Crystal  System  Theory  Remark  Result
clean (0001) facet of Ru  reaction Ru(cymene)(chd) → C16H21Ru* + H* (by C-H scission; Ru(cymene)(chd) = (1,3-cyclohexadiene)(p-cymene)ruthenium) at a full inhibitor layer of bis(dimethylamino)dimethylsilane (bound by SiMe2(NMe2)2 → SiC6H17N2* + ½ H2; 1.9 per nm²), cell footprint 1.57 nm²  r2SCAN+rVV10  an unconfirmed saddle; the inhibitors move aside, over an unknown barrier  reacting C-H distance at the transition state 1.63 Å; reacting H-Ru distance at the transition state 2.15 Å; reacting C-Ru distance at the transition state 3.73 Å
clean (111) facet of Cu  reaction Ru(EtCp)2 → C14H17Ru* + H* (by C-H scission; Ru(EtCp)2 = bis(ethylcyclopentadienyl)ruthenium) at a full inhibitor layer of trichloro(propyl)silane (bound by Si(nPr)Cl3 → SiC3H7Cl2* + Cl*; 2.0 per nm²), cell footprint 1.48 nm²  r2SCAN+rVV10  an unconfirmed saddle; the inhibitors move aside, over an unknown barrier  reacting C-H distance at the transition state 1.76 Å; reacting H-Cu distance at the transition state 1.57 Å; reacting C-Cu distance at the transition state 2.14 Å